First-principles data

CCSD(T)//ωB97X-D3(BJ) run on gas-phase reaction ScCl2I + HI → ScClI2 + HCl (remark: the same calculation in ωB97M-V missed its lab check on transition metals' reaction enthalpies) finished: reaction enthalpy at 298 K = 8.5 kJ/mol
ωB97M-V//ωB97X-D3(BJ) (ωB97X-V for some structures) run on the gas-phase reaction Ru(cymene) + Si(OH)(NH2)3 → RuH(OSi(NH2)3)(cymene), second reactant: a molecular model of a silanol on nitride; surface modeled: silicon nitride; cymene: p-cymene (remark: not checked against measurements; the new group bends back onto the metal, which a surface may not allow) finished: reaction enthalpy at 298 K = -235.5 kJ/mol, Gibbs energy of reaction at 100 °C and 1 bar = -148.9 kJ/mol, Gibbs energy of reaction at 200 °C and 1 bar = -124.4 kJ/mol, Gibbs energy of reaction at 300 °C and 1 bar = -99.9 kJ/mol, Gibbs energy of reaction at 400 °C and 1 bar = -75.3 kJ/mol
PBE0-D3(BJ)//ωB97X-D3(BJ) run on gas-phase reaction Hf(OH)2Cl2 + H2O → Hf(OH)3Cl + HCl (remark: the same calculation in ωB97M-V missed its lab check on transition metals' reaction enthalpies) finished: reaction enthalpy at 298 K = 34.7 kJ/mol
CCSD(T)//ωB97X-D3(BJ) run on the gas-phase protolysis Sn(NH2)Cl + NH3 → Sn(NH2)2 + HCl finished: reaction enthalpy at 298 K = 97.3 kJ/mol
PW6B95-D3(BJ)//ωB97X-D3(BJ) run on gas-phase protolysis Mo(CH2CHCH2)Cp(CO)2 + CH3CH(CH3)OH → Mo(CH3CH(CH3)O)Cp(CO)2 + CH3CHCH2 (remark: the same calculation in ωB97M-V missed its lab check on transition metals' reaction enthalpies) finished: reaction enthalpy at 298 K = 47.4 kJ/mol
ωB97M-V//ωB97X-D3(BJ) run on (EtCp)Rh(CO)2 + N2H4 gas-phase protolysis to Rh(NH2NH)(CO)2 + EtCpH, EtCpH: 1-ethylcyclopentadiene (remark: this method missed its lab check on transition metals' reaction enthalpies) finished: reaction enthalpy at 298 K = 95.2 kJ/mol, Gibbs energy of reaction at 100 °C and 1 bar = 88.1 kJ/mol, Gibbs energy of reaction at 200 °C and 1 bar = 85.8 kJ/mol, Gibbs energy of reaction at 300 °C and 1 bar = 83.5 kJ/mol, Gibbs energy of reaction at 400 °C and 1 bar = 81.0 kJ/mol
CCSD(T)//ωB97X-D3(BJ) run on gas-phase oxidative addition of PH3 to RhCl(PF3) to form RhH(PH2)Cl(PF3) (remark: the same calculation in ωB97M-V missed its lab check on transition metals' reaction enthalpies; a species has a lower, rearranged form) finished: reaction enthalpy at 298 K = -166.5 kJ/mol
ωB97M-V//ωB97X-D3(BJ) run on gas-phase ligand exchange Cu(hfac)(cod) + AlH3 → CuH(cod) + AlH2(hfac), cod: 1,5-cyclooctadiene, hfac: hexafluoroacetylacetonate (remark: not checked against measurements) finished: reaction enthalpy at 298 K = -59.5 kJ/mol, Gibbs energy of reaction at 100 °C and 1 bar = -72.5 kJ/mol, Gibbs energy of reaction at 200 °C and 1 bar = -76.7 kJ/mol, Gibbs energy of reaction at 300 °C and 1 bar = -81.1 kJ/mol, Gibbs energy of reaction at 400 °C and 1 bar = -85.6 kJ/mol
r²SCAN-D4//ωB97X-D3(BJ) run on gas-phase ligand exchange MoO2(acac)2 + AlCl3 → MoO2(acac)Cl + Al(acac)Cl2, acac: acetylacetonate (remark: not checked against measurements) finished: reaction enthalpy at 298 K = -123.9 kJ/mol
ωB97M-V//ωB97X-D3(BJ) run on formation of SiCl(CH2)(CH3)2 and HF from SiCl(CH3)3 and a free F atom via gas-phase abstraction finished: reaction enthalpy at 298 K = -134.3 kJ/mol, Gibbs energy of reaction at 100 °C and 1 bar = -146.5 kJ/mol, Gibbs energy of reaction at 200 °C and 1 bar = -149.7 kJ/mol, Gibbs energy of reaction at 300 °C and 1 bar = -153.0 kJ/mol, Gibbs energy of reaction at 400 °C and 1 bar = -156.2 kJ/mol
CCSD(T)//ωB97X-D3(BJ) run on gas-phase reaction TaHCl4 + H2 → TaH2Cl3 + HCl (remark: the same calculation in ωB97M-V missed its lab check on transition metals' reaction enthalpies) finished: reaction enthalpy at 298 K = 133.1 kJ/mol
ωB97M-V//ωB97X-D3(BJ) run on gas-phase protolysis Hf(N(CH3)2)4 + H2O2 → Hf(N(CH3)2)3(OOH) + HN(CH3)2 (remark: this method missed its lab check on transition metals' reaction enthalpies) finished: reaction enthalpy at 298 K = -80.7 kJ/mol, Gibbs energy of reaction at 100 °C and 1 bar = -82.2 kJ/mol, Gibbs energy of reaction at 200 °C and 1 bar = -83.3 kJ/mol, Gibbs energy of reaction at 300 °C and 1 bar = -84.6 kJ/mol, Gibbs energy of reaction at 400 °C and 1 bar = -85.9 kJ/mol
ωB97M-V//ωB97X-D3(BJ) run on bimolecular gas-phase exchange InH(CH3)2 + SiH4 → InH2(CH3) + SiH3CH3 (remark: not checked against measurements) finished: reaction enthalpy at 298 K = -21.7 kJ/mol, Gibbs energy of reaction at 100 °C and 1 bar = -25.1 kJ/mol, Gibbs energy of reaction at 200 °C and 1 bar = -26.6 kJ/mol, Gibbs energy of reaction at 300 °C and 1 bar = -28.1 kJ/mol, Gibbs energy of reaction at 400 °C and 1 bar = -29.7 kJ/mol
r²SCAN-D4//ωB97X-D3(BJ) run on insertion reaction InCl3 + SiHCl → In(SiHCl2)Cl2 in the gas phase finished: reaction enthalpy at 298 K = -232.9 kJ/mol
PBE0-D3(BJ)//ωB97X-D3(BJ) run on gas-phase oxidative addition Ru(chd)(CO)2 + HBr → RuH(chd)Br(CO)2, chd: 1,3-cyclohexadiene (remark: the same calculation in ωB97M-V missed its lab check on transition metals' reaction enthalpies; the path may end in a higher isomer of the product) finished: reaction enthalpy at 298 K = -121.7 kJ/mol
PBE0-D3(BJ)//ωB97X-D3(BJ) run on the gas-phase ligand exchange Sb(N(CH3)2)3 + Zn(C2H5)2 → Sb(N(CH3)2)2(C2H5) + Zn(N(CH3)2)(C2H5) (remark: not checked against measurements) finished: reaction enthalpy at 298 K = -8.0 kJ/mol
PBE0-D3(BJ)//ωB97X-D3(BJ) run on gas-phase abstraction Sc(acac)3 + OH → Sc(CH3C(O)CHC(CH2)O)(acac)2 + H2O, acac: acetylacetonate (remark: the same calculation in ωB97M-V missed its lab check on transition metals' reaction enthalpies) finished: reaction enthalpy at 298 K = -99.2 kJ/mol
PBE0-D3(BJ)//ωB97X-D3(BJ) run on gas-phase reaction between Zr(N(CH3)2)4 and Al(CH3)3 that forms Zr(N(CH3)2)3(CH3) and Al(N(CH3)2)(CH3)2 (remark: not checked against measurements) finished: reaction enthalpy at 298 K = 8.0 kJ/mol
ωB97M-V//ωB97X-D3(BJ) run on bimolecular gas-phase exchange WH3(O)Cl + SiH4 → WH4(O) + SiH3Cl (remark: not checked against measurements) finished: reaction enthalpy at 298 K = 104.9 kJ/mol, Gibbs energy of reaction at 100 °C and 1 bar = 98.5 kJ/mol, Gibbs energy of reaction at 200 °C and 1 bar = 96.7 kJ/mol, Gibbs energy of reaction at 300 °C and 1 bar = 95.0 kJ/mol, Gibbs energy of reaction at 400 °C and 1 bar = 93.2 kJ/mol
ωB97M-V//ωB97X-D3(BJ) run on gas-phase protolysis YCp3 + HCl → YCp2Cl + CpH (remark: this method missed its lab check on transition metals' reaction enthalpies) finished: reaction enthalpy at 298 K = -44.7 kJ/mol, Gibbs energy of reaction at 100 °C and 1 bar = -70.2 kJ/mol, Gibbs energy of reaction at 200 °C and 1 bar = -76.4 kJ/mol, Gibbs energy of reaction at 300 °C and 1 bar = -82.4 kJ/mol, Gibbs energy of reaction at 400 °C and 1 bar = -88.2 kJ/mol
ωB97M-V//ωB97X-D3(BJ) run on bimolecular gas-phase exchange WO(CH3)F3 + Al(CH3)3 → WO(CH3)2F2 + Al(CH3)2F (remark: not checked against measurements) finished: reaction enthalpy at 298 K = -53.9 kJ/mol, Gibbs energy of reaction at 100 °C and 1 bar = -54.8 kJ/mol, Gibbs energy of reaction at 200 °C and 1 bar = -55.3 kJ/mol, Gibbs energy of reaction at 300 °C and 1 bar = -55.9 kJ/mol, Gibbs energy of reaction at 400 °C and 1 bar = -56.5 kJ/mol
r²SCAN-D4//ωB97X-D3(BJ) run on the gas-phase oxidative addition Pt(CH2CHCH2)2 + CH3OH → PtH(CH2CHCH2)2(CH3O) (remark: the same calculation in ωB97M-V missed its lab check on transition metals' reaction enthalpies; a species has a lower, rearranged form) finished: reaction enthalpy at 298 K = 87.9 kJ/mol
ωB97M-V//ωB97X-D3(BJ) run on gas-phase ligand exchange Co(tmeda)Cl2 + Al(CH3)3 → Co(tmeda)(CH3)Cl + Al(CH3)2Cl, tmeda: tetramethylethylenediamine (remark: not checked against measurements) finished: reaction enthalpy at 298 K = 29.8 kJ/mol, Gibbs energy of reaction at 100 °C and 1 bar = 24.3 kJ/mol, Gibbs energy of reaction at 200 °C and 1 bar = 22.4 kJ/mol, Gibbs energy of reaction at 300 °C and 1 bar = 20.4 kJ/mol, Gibbs energy of reaction at 400 °C and 1 bar = 18.3 kJ/mol
PW6B95-D3(BJ)//ωB97X-D3(BJ) run on gas-phase reaction between Ta(N(CH3)2)5 and Al(CH3)3 that forms Ta(N(CH3)2)4(CH3) and Al(N(CH3)2)(CH3)2 (remark: not checked against measurements) finished: reaction enthalpy at 298 K = -1.4 kJ/mol
r²SCAN-D4//ωB97X-D3(BJ) (ωB97X-V for some structures) run on gas-phase reaction Ni(CH2CHCH2)2 + SiH3N(CH3)2 → Ni(CH2CHCH2)(N(CH3)2) + SiH3CH2CHCH2 (remark: not checked against measurements) finished: reaction enthalpy at 298 K = 105.7 kJ/mol
r²SCAN-D4//ωB97X-D3(BJ) run on formation of W(CH2)(CH3)5 and H2 from W(CH3)6 and a free H atom via gas-phase abstraction (remark: the same calculation in ωB97M-V missed its lab check on transition metals' reaction enthalpies; a species has a lower, rearranged form) finished: reaction enthalpy at 298 K = -42.7 kJ/mol
r²SCAN-D4//ωB97X-D3(BJ) run on gas-phase reaction Rh(NH2)3F3 + NH3 → Rh(NH2)4F2 + HF (remark: the same calculation in ωB97M-V missed its lab check on transition metals' reaction enthalpies; spin-contaminated) finished: reaction enthalpy at 298 K = -6.0 kJ/mol
r²SCAN-D4//ωB97X-D3(BJ) run on the gas-phase protolysis Hf(CH3O)4 + HI → Hf(CH3O)3I + CH3OH (remark: the same calculation in ωB97M-V missed its lab check on transition metals' reaction enthalpies) finished: reaction enthalpy at 298 K = -26.8 kJ/mol
PBE0-D3(BJ)//ωB97X-D3(BJ) run on gas-phase reaction Mo(MeCp)(CO)(NO) + Si(OH)(OSiH3)3 → MoH(OSi(OSiH3)3)(MeCp)(CO)(NO), second reactant: a molecular model of a lone silanol; surface modeled: silica (remark: not checked against measurements; the path may end in a higher isomer of the product) finished: reaction enthalpy at 298 K = -117.9 kJ/mol
PW6B95-D3(BJ)//ωB97X-D3(BJ) run on the gas-phase protolysis Pt(NH2)3F3 + NH3 → Pt(NH2)4F2 + HF (remark: the same calculation in ωB97M-V missed its lab check on transition metals' reaction enthalpies; spin-contaminated) finished: reaction enthalpy at 298 K = 7.4 kJ/mol
CCSD(T)//ωB97X-D3(BJ) run on gas-phase protolysis MgCp2 + CH3OH → Mg(CH3O)Cp + CpH finished: reaction enthalpy at 298 K = 46.3 kJ/mol
PBE0-D3(BJ)//ωB97X-D3(BJ) run on the gas-phase protolysis MoH(NH2)Cp2 + NH3 → Mo(NH2)2Cp2 + H2 (remark: the same calculation in ωB97M-V missed its lab check on transition metals' reaction enthalpies) finished: reaction enthalpy at 298 K = 63.2 kJ/mol